First-principles data

| Crystal | Space group | Case | Method | Remark | Result |
|---|---|---|---|---|---|
| cubic Pt | Fm-3m | close-packed B-type step (triangular microfacet) on the (111) surface, stepped (553) face without reconstruction, monolayer steps, 10.4 Å terrace width, mean of the 9-coordinate Pt atoms counting bonds up to 3.32 Å | DFT (PBEsol) | - | outward displacement from the bulk position normal to the vicinal surface 0.00 Å; average relative bond-length change Δd/d_bulk -0.9 %; εd − EF (occupied states only) -2.83 eV |
| tetragonal ZrAl3 | I4/mmm | (001)-oriented surface, D023 structure, 17.2 Å slab, relaxed in the 1×1 cell, cut between atomic planes 2.14 Å apart, with 1 Al per cell outermost on one side and 2 Al per cell on the other, on the side cut with 2 Al per cell outermost, for the Zr atom 2.17 Å below the outermost atom | DFT (r2SCAN) | r2SCAN probably overstates the clean faces' magnetism | atomic displacement along the outward surface normal from the bulk-truncated position -0.01 Å; lateral atomic relaxation from the bulk-truncated position 0.00 Å; net Bader charge 0.81 e; d_min(Zr-Al) 2.829 Å; local magnetic moment 0.01 μ_B |